Computed values

With vdW-DF3-opt1, we obtain for the (100) surface of Ti2ZnAl3 [Cmmm] (7.7 Å film) (remark: doubtful: it includes the strain energy of another functional's geometry) a surface energy γ of 2.00 J m-2.

With HSE06, we obtain for Sn substituting for In (Sn_In) (site 1 of 7) in triclinic In₇As₂Sb₅ [P1] (sublattice concentration 1/14) a computed energy separation between the highest filled and lowest empty states of 0.000 eV.